Task: estimate the TASK on r2SCAN geometries result for Ti_Ga-doped α-Ga2O3 (R-3c) at 6.25% Ga-site occupancy (2.6×10^21 cm^-3) (dopants neutral and periodically arranged, cell fixed at undoped r2SCAN, Wyckoff site symmetry 1, no SOC) (remark: not checked against measurements; another form is close in energy, and other methods may prefer it).
Answer: ⟨E⟩ − E_VBM of the lowest minority-spin Ti d conduction-band level 6.15 eV, lowest minority-spin conduction-band Ti d level, bottom relative to E_VBM 5.99 eV, top of the lowest Ti d level in the minority-spin channel of the conduction band above the valence band maximum 6.30 eV, filling of the lowest minority-spin Ti d level in the conduction band 0.0 % and Ti contribution to the lowest Ti d level in the conduction band, minority-spin channel 79 %